First-principles data

N occupying the oxygen site in underdense a-InGaZnO4 (ρ = 5.24 g cm⁻³), on a host O site, original nearest neighbours Ga (1.80 Å), Ga (1.87 Å) and Zn (1.95 Å); hybrid DFT (HSE06) (remark: a learned potential made the glass; not checked against measurements, and a related check on crystals missed; one site in one model); O vacancy filling energy relative to ½N2 (q = 0 empty, q = -1 filled, EF at the CBM, negative if exothermic) 0.60 eV; O vacancy filling energy relative to ½N2 (q = +2 empty, q = -1 filled, EF at the CBM, negative if exothermic) 0.72 eV